Calculated properties

With DFT-r2SCAN, we obtain for SrGa4 (I4/mmm) a shear modulus of 32 GPa and a Young's modulus of 81 GPa.